Calculated properties

According to r²SCAN, an In atom (bonded to 6 O; 3.83 Å from the defect) at two interstitial H from a split H2 (charge 0; as one H on metal and a hydroxyl; the metals nearest to either H are In at 1.9 Å, Zn at 2.4 Å, Zn at 2.4 Å, Zn at 2.5 Å and Zn at 2.5 Å) in amorphous mixed oxide of indium, gallium and zinc in the atomic proportions 2:1:2 (remark: not checked against measurements; a learned potential made the glass; with the core hole its sign may differ) has an In 1s binding energy shift in the initial-state approximation, relative to the In mean in the pristine film of -0.48 eV and an initial-state In 1s core-level shift (CLS) from the same atom's binding energy in the pristine structure of 0.03 eV.